Calculated properties

At the r2SCAN level, RuYSi in P4/nmm shows a shear modulus of 65 GPa and a Young's modulus of 163 GPa.
At the r2SCAN+rVV10 level, Zr₄GeTe₅ in C2/m shows a shear modulus of 38 GPa and a Young's modulus of 93 GPa.
At the HSE06 level, PbGa2O4 in Ama2 shows a net magnetic moment of 0.00 μB/atom.
At the r2SCAN level, an orthorhombic RhHoO₃(111) slab (remark: may be polar) shows a surface energy of 2.06 J/m2.
According to r2SCAN+rVV10, K2AuGa in P4/nmm has an exfoliation energy of 24.2 meV/Å² and an exfoliation energy without the dispersion term of 19.86 meV/Å².
At the HSE06 level, smithsonite (ZnCO₃) shows a formation energy of -1.51 eV/atom. When it is measured, the formation enthalpy is -194.2 kcal/mol (298 K).
According to r2SCAN, Ge at infinite dilution in α-Ti in P6₃/mmc has a heat of solution of Ge on Ti's site of -1.42 eV, a heat of solution of Ge on Ti's site at saturation of 0.59 eV and a change of volume by one atom of Ge on Ti's site of -5.1 Å³.
According to rev-vdW-DF2, Bi2Ga2Te5 in P-3m1 has a surface energy of the lowest termination of the easiest face of 0.17 J/m² and a work function of the lowest termination of the easiest face of 4.85 eV.